Si(001)-2×1 with all other surface sites capped by H, band of the Ge-H stretch of GeH bonded to Ge and two Si (one mode per cell) at the reacting site after the step SiH4(g) → SiH3* + H* (at the two atoms of one dimer (bare Ge and bare Ge)), in-plane cell area of 2.4 nm²; PBEsol (remark: the product may have lower forms); harmonic wavenumber: 2007 cm-1
(0001) face of beta-Si3N4 carrying 6.0 NH2 sites and 6.0 NH sites per nm², band of the N-H stretch of hydrogen-bonded NH2 bonded to two Si (the lower in wavenumber of 2 such; one mode per cell) at the reacting site after the step N-H* + MoCl5 → N-MoCl4* + HCl, in-plane cell area of 1.5 nm²; r2SCAN+rVV10 (remark: such values missed their lab check in r2SCAN+rVV10; the product may have lower forms); harmonic wavenumber: 2912 cm-1; vibrational wavenumber in the harmonic approximation with hydrogen exchanged for deuterium: 2129 cm-1